Computed values

crystal & symmetry & method & electron band mass [m_e] \\
\hline
MgTeO$_{4}$ & #60 & r2SCAN & 0.43 \\
CoS (cobalt(II) sulfide) & #83 & r2SCAN & 9.60 \\